DFT results

Compound & Space group & System & Method & Remark & Result \\
\hline
amorphous In-Ga oxide (In:Ga = 1:5) & - & Ga atom (with a share of the trapped electrons; neighbours O at 1.91, 1.91 and 1.94 Å; nearest metal Ga at 2.49 Å; 2.48 Å from the defect) at an O vacancy holding one H (charge -1; as H on metal; the missing O was bonded to 3 Ga; nearest metals Ga at 1.6 Å, Ga at 1.8 Å, Ga at 2.5 Å, Ga at 3.4 Å and Ga at 3.6 Å) & LAK ΔSCF on r2SCAN geometries & not checked against measurements; a learned potential made the glass; metals trap two of the electrons, and in HSE06 such forms are almost never as stable as charge +1; without the cell's charged background, about 0.2 eV higher per unit of positive charge & ΔBE(Ga 2p) relative to the Ga mean in the defect-free film -0.65 eV \\
amorphous In-Ga-Zn oxide (In:Ga:Zn = 2:3:1) & - & nearest metal to an H on metal at an O vacancy holding two H (charge +2) & LAK ΔSCF on r2SCAN geometries & not checked against measurements; a learned potential made the glass; without the cell's charged background, about 0.2 eV higher per unit of positive charge; some sites include a lasting rearrangement of the glass & mean shift in Ga 2p core-electron binding energy (ΔCEBE) across 8 sites where the atom is gallium, measured from that element's average in the defect-free film 0.19 eV; Ga 2p BE shift vs. the defect-free film's Ga mean (lowest of 8 Ga sites) -0.18 eV; Ga 2p BE shift vs. the defect-free film's Ga mean (highest of 8 sites occupied by Ga) 0.53 eV \\
In-Ga-Zn oxide (amorphous, 2:1:1 metal atomic ratio) & - & nearest metal to an H on metal at an O vacancy holding one H (charge +1) & LAK ΔSCF on r2SCAN geometries & not checked against measurements; a learned potential made the glass; without the cell's charged background, about 0.2 eV higher per unit of positive charge & mean shift in Ga 2p core-electron binding energy (ΔCEBE) across 8 sites where the atom is gallium, measured from that element's average in the defect-free film 0.25 eV; Ga 2p BE shift vs. the defect-free film's Ga mean (lowest of 8 Ga sites) -0.11 eV; Ga 2p BE shift vs. the defect-free film's Ga mean (highest of 8 sites occupied by Ga) 0.59 eV \\
HfZrO$_{4}$ & Pc & nearest-neighbor $\mathrm{W_{Hf}}$–$\mathrm{Ga_{Hf}}$ pair, polar orthorhombic phase, Hf and Zr in alternate (001) planes, charge +1, atom: Ga with 6 O at 1.94 to 2.26 Å, part of the defect & HSE06 ΔSCF on r2SCAN geometries & such values missed their lab check, which had only other elements & Ga 2p core-level shift with respect to Ga_Hf in the -1 charge state 0.14 eV \\
amorphous Ga-Zn oxide (Ga:Zn = 5:1) & - & Ga atom (with a share of the trapped electrons; neighbours O at 1.84, 1.89 and 1.92 Å; nearest metal Ga at 2.45 Å; 1.56 Å from the defect) at an O vacancy (charge 0; the missing O was bonded to 2 Ga and 1 Zn; nearest metals Ga at 1.6 Å, Ga at 1.6 Å, Zn at 2.3 Å, Ga at 2.9 Å and Ga at 3.2 Å) & HSE06 ΔSCF on r2SCAN geometries & not checked against measurements; a learned potential made the glass & ΔBE(Ga 2p) relative to the Ga mean in the defect-free film -0.27 eV \\
SiO2 on the polar faces of GaN & - & Ga atom (bonded to 3 N at 1.85 to 1.87 Å; 0.0 Å from the defect's centre; 1.1 Å into the GaN from the interface at the Ga face (0001) of GaN) at a Ga dangling bond (backed by three N) (charge +1; 1.1 Å into the GaN from the interface at the Ga face (0001) of GaN) in a stack & HSE06 ΔSCF & atoms' shifts narrowly missed their lab check; one small model of the interface & ΔE$_{B}$(Ga 2p) with respect to the mean E$_{B}$ inside the GaN without the defect 1.37 eV \\
non-crystalline Ga$_{2}$O$_{3}$ & - & Ga atom (with a share of the trapped electrons; neighbours O at 1.83, 1.92 and 1.96 Å; nearest metal Ga at 2.51 Å; 1.61 Å from the defect) at an O vacancy (charge 0; the missing O was bonded to 3 Ga; nearest metals Ga at 1.6 Å, Ga at 1.6 Å, Ga at 2.7 Å, Ga at 3.1 Å and Ga at 3.6 Å) & HSE06 ΔSCF on r2SCAN geometries & not checked against measurements; a learned potential made the glass & ΔBE(Ga 2p) relative to the Ga mean in the defect-free film -0.89 eV \\
amorphous Ga-Zn oxide (Ga:Zn = 1:1) & - & Ga atom (with a share of the trapped electrons; neighbours O at 1.85, 1.86 and 1.94 Å; nearest metal Ga at 2.31 Å; 1.98 Å from the defect) at an O vacancy holding one H (charge -1; as H on metal; the missing O was bonded to 2 Ga and 1 Zn; nearest metals Ga at 1.4 Å, Ga at 2.0 Å, Zn at 2.0 Å, Ga at 3.3 Å and Ga at 3.5 Å) & r2SCAN ΔSCF & not checked against measurements; a learned potential made the glass; metals trap two of the electrons; includes a lasting rearrangement of the glass; without the cell's charged background, about 0.2 eV higher per unit of positive charge & ΔBE(Ga 2p) relative to the Ga mean in the defect-free film -0.61 eV \\
In-Ga-Zn oxide (amorphous, 1:2:1 metal atomic ratio) & - & Ga atom (neighbours O at 1.79, 1.85, 1.85 and 2.00 Å; nearest metal Ga at 2.84 Å; 3.05 Å from the defect) at an O vacancy (charge +2; the missing O was bonded to 1 In and 2 Ga; nearest metals Ga at 2.0 Å, In at 2.4 Å, Ga at 3.0 Å, Ga at 3.1 Å and Ga at 3.2 Å) & LAK ΔSCF on r2SCAN geometries & not checked against measurements; a learned potential made the glass; without the cell's charged background, about 0.2 eV higher per unit of positive charge & ΔBE(Ga 2p) relative to the Ga mean in the defect-free film 0.22 eV \\
GaN & - & nearest-neighbor $\mathrm{N_{i}}$–$\mathrm{B_{Ga}}$ pair, charge +3, atom: Ga with 4 N at 1.90 to 2.45 Å, 3.3 Å from the defect & HSE06 ΔSCF on r2SCAN geometries & such values missed their lab check, which had only other elements & Ga 2p core-level shift relative to the perfect crystal 1.70 eV \\
rutile (TiO$_{2}$) & - & nearest-neighbor $\mathrm{Ga_{Ti}}$–$\mathrm{Al_{Ti}}$ pair, charge -2, atom: Ga with 6 O at 1.96 to 1.99 Å, part of the defect & HSE06 ΔSCF on r2SCAN geometries & such values missed their lab check, which had only other elements & Ga 2p core-level shift with respect to Ga_Ti in the -1 charge state -0.01 eV \\
Si3N4 on the polar faces of GaN & - & Ga atom (bonded to 3 N at 1.92 to 1.93 Å; 2.0 Å from the defect's centre; 5.9 Å into the GaN from the interface at the Ga face (0001) of GaN) at an N vacancy (charge +1; 6.0 Å into the GaN from the interface at the N face (000-1) of GaN) in a stack & HSE06 ΔSCF & atoms' shifts narrowly missed their lab check; one small model of the interface & defect-induced shift in the Ga 2p binding energy of the same atom 0.68 eV \\
amorphous phase of InGaZnO$_{4}$ (3 K/ps quench) & - & Ga atom (with a share of the trapped electrons; neighbours O at 1.94, 1.98, 2.07 and 2.25 Å; nearest metal Zn at 2.53 Å; 1.91 Å from the defect) at an O vacancy holding one H (charge -1; as H on metal; the missing O was bonded to 1 In, 1 Ga and 2 Zn; nearest metals Zn at 1.3 Å, Ga at 1.9 Å, Zn at 1.9 Å, In at 2.6 Å and Ga at 3.2 Å) & LAK ΔSCF on r2SCAN geometries & not checked against measurements; a learned potential made the glass; it may ionize in a larger cell; metals trap two of the electrons, and in HSE06 such forms are almost never as stable as charge +1; without the cell's charged background, about 0.2 eV higher per unit of positive charge & ΔBE(Ga 2p) relative to the Ga mean in the defect-free film -0.52 eV \\
amorphous-Al$_{2}$O$_{3}$/β-Ga$_{2}$O$_{3}$($\bar{2}$01) stack & - & Ga atom (bonded to 3 O at 1.93 to 2.13 Å; 1.5 Å from the defect's centre; 3.8 Å into the β-Ga2O3 from the interface) at an O vacancy (charge 0; 3.1 Å into the β-Ga2O3 from the interface) in a stack & HSE06 ΔSCF & atoms' shifts narrowly missed their lab check; one small model of the interface; the glass has partly ordered & E$_{B}$ shift of Ga 2p referenced to the mean line in β-Ga$_{2}$O$_{3}$ without the defect -1.04 eV \\
amorphous Ga-Zn oxide (Ga:Zn = 1:2) & - & Ga atom (with a share of the trapped electrons; neighbours O at 1.83, 1.85 and 1.88 Å; nearest metal Zn at 2.70 Å; 1.62 Å from the defect) at an O vacancy (charge 0; the missing O was bonded to 1 Ga and 2 Zn; nearest metals Zn at 1.6 Å, Zn at 1.6 Å, Ga at 1.6 Å, Zn at 3.3 Å and Zn at 3.4 Å) & r2SCAN ΔSCF & not checked against measurements; a learned potential made the glass & ΔBE(Ga 2p) relative to the Ga mean in the defect-free film -0.57 eV \\
In-Ga-Zn oxide (amorphous, 1:4:1 metal atomic ratio) & - & Ga atom (with a share of the trapped electrons; neighbours O at 1.83, 1.86 and 1.96 Å; nearest metal In at 2.62 Å; 3.91 Å from the defect) at interstitial H (charge -1; as a hydroxyl; nearest metals Zn at 2.4 Å, Ga at 2.4 Å, Ga at 2.4 Å, Ga at 2.5 Å and Ga at 2.7 Å) & LAK ΔSCF on r2SCAN geometries & not checked against measurements; a learned potential made the glass; metals trap two of the electrons, and in HSE06 such forms are almost never as stable as charge +1; includes a lasting rearrangement of the glass; without the cell's charged background, about 0.2 eV higher per unit of positive charge & ΔBE(Ga 2p) relative to the Ga mean in the defect-free film -0.75 eV \\
Al$_{2}$SiO$_{5}$ layer on the (0001) surface of GaN & - & Ga atom (bonded to 3 N at 1.91 to 1.94 Å and 1 Cl at 2.19 Å; bonded to the added Cl; 1.1 Å into the GaN from the interface at the Ga face (0001) of GaN) at a Ga dangling bond (backed by three N) with added Cl (charge 0; 0.1 Å into the GaN from the interface at the Ga face (0001) of GaN) in a stack & r2SCAN ΔSCF on HSE06 geometries & atoms' shifts narrowly missed their lab check; one small model of the interface; includes a wider rearrangement of the stack & defect-induced shift in the Ga 2p binding energy of the same atom 0.72 eV \\
amorphous Ga-Zn-O with Ga:Zn = 1:5 & - & Ga atom (with a share of the trapped electrons; neighbours O at 1.83, 1.94 and 1.94 Å; nearest metal Ga at 2.41 Å; 3.44 Å from the defect) at interstitial H (charge -1; as a hydroxyl; nearest metals Ga at 2.3 Å, Zn at 2.6 Å, Zn at 2.7 Å, Ga at 2.7 Å and Ga at 3.4 Å) & LAK ΔSCF on r2SCAN geometries & not checked against measurements; a learned potential made the glass; metals trap two of the electrons, and in HSE06 such forms are almost never as stable as charge +1; without the cell's charged background, about 0.2 eV higher per unit of positive charge & ΔBE(Ga 2p) relative to the Ga mean in the defect-free film -0.51 eV \\
In-Ga-Zn oxide (amorphous, 3:1:2 metal atomic ratio) & - & Ga atom (with a share of the trapped electrons; neighbours O at 1.87, 1.88 and 1.98 Å; nearest metal In at 2.64 Å; 1.83 Å from the defect) at an O vacancy (charge 0; the missing O was bonded to 2 In, 1 Ga and 1 Zn; nearest metals In at 1.7 Å, Ga at 1.8 Å, In at 2.7 Å, Zn at 2.7 Å and Ga at 3.6 Å) & HSE06 ΔSCF on r2SCAN geometries & not checked against measurements; a learned potential made the glass & ΔBE(Ga 2p) relative to the Ga mean in the defect-free film -0.52 eV \\
In-Ga-Zn oxide (amorphous, 1:1:4 metal atomic ratio) & - & Ga atom (neighbours O at 1.79, 1.83, 1.84 and 1.94 Å; nearest metal In at 3.04 Å), pristine, quenched model 6 & LAK ΔSCF on r2SCAN geometries & not checked against measurements; a learned potential made the glass & ΔBE(Ga 2p) relative to the Ga mean in the defect-free film 0.18 eV \\
amorphous In-Ga-O with In:Ga = 1:2 & - & Ga atom (neighbours O at 1.85, 1.87 and 1.88 Å; H at 1.60 Å; nearest metal Ga at 3.06 Å; 1.6 Å from the defect) at an O vacancy holding one H (charge +1; as H on metal; the missing O was bonded to 1 In and 2 Ga; nearest metals Ga at 1.8 Å, Ga at 1.9 Å, In at 2.1 Å, Ga at 3.0 Å and Ga at 3.3 Å) & r2SCAN ΔSCF & not checked against measurements; a learned potential made the glass; without the cell's charged background, about 0.2 eV higher per unit of positive charge & ΔBE(Ga 2p) relative to the Ga mean in the defect-free film 0.31 eV \\
amorphous Ga-Zn oxide (Ga:Zn = 2:1) & - & Ga atom (with a share of the trapped electrons; neighbours O at 1.89, 1.89 and 1.94 Å; nearest metal Ga at 2.43 Å; 1.22 Å from the defect) at an O vacancy holding one H (charge -1; as H on metal; the missing O was bonded to 3 Ga; nearest metals Ga at 1.2 Å, Ga at 1.8 Å, Ga at 2.8 Å, Ga at 2.9 Å and Zn at 3.5 Å) & LAK ΔSCF on r2SCAN geometries & not checked against measurements; a learned potential made the glass; metals trap two of the electrons; without the cell's charged background, about 0.2 eV higher per unit of positive charge & ΔBE(Ga 2p) relative to the Ga mean in the defect-free film -0.48 eV \\
amorphous HfO$_{2}$/amorphous InGaZn$_{4}$O$_{7}$ heterostructure & - & Ga atom (bonded to 3 O at 1.84 to 1.97 Å; 1.5 Å from the defect's centre; 3.8 Å into the amorphous InGaZn4O7 from the interface) at an O vacancy (charge 0; 2.7 Å into the amorphous InGaZn4O7 from the interface) in a stack & HSE06 ΔSCF & atoms' shifts narrowly missed their lab check; one small model of the interface & Ga 2p binding energy shift relative to the average inside the defect-free amorphous InGaZn$_{4}$O$_{7}$ -0.44 eV \\
4H-SiC & - & nearest-neighbor $\mathrm{C_{i}}$–$\mathrm{Ga_{Si}}$ pair, 4H polytype, charge -1, on the Si site with 4 C at 1.88 to 1.89 Å and the C site with 4 Si at 1.88 to 1.90 Å, atom: Ga with 5 C at 1.97 to 2.15 Å, part of the defect & r2SCAN ΔSCF & such values missed their lab check, which had only other elements & Ga 2p core-level shift with respect to Ga_Si in the -1 charge state 0.62 eV; initial-state contribution to the Ga 2p core-level shift relative to substitutional Ga on the Si site in charge state -1 0.65 eV; final-state screening term in ΔE$_{B}$(Ga 2p) relative to Ga_Si(q = -1) -0.03 eV \\